[r2SCAN+rVV10] shorted capacitor of wurtzite AlN (0001) on Pt(111) and under Ti-ended TiN(111), 8 cation planes thick, fcc Pt and rock-salt TiN strained to fit the film, abrupt single-domain model, polarized away from the top interface, at the interface that the polarization points toward (remark: not checked against measurements): density of atomic contacts across the interface between film-side Al and electrode-side Pt = 24.0 per nm², length of the shortest contact between aluminum in the film and platinum in the electrode = 2.55 Å, ⟨d⟩ of Al(film)–Pt(electrode) contacts = 2.70 Å